Task: estimate the DFT (r2SCAN) result for RuB (Immm).
Answer: ⟨q_Bader⟩(Ru) 0.09 e and ⟨q_Bader⟩(B) -0.09 e

Task: estimate the DFT (r2SCAN) result for Al5 Cu4 La2 (Fmmm).
Answer: ⟨q_Bader⟩(La) 1.43 e, ⟨q_Bader⟩(Cu) -1.58 e and ⟨q_Bader⟩(Al) 0.70 e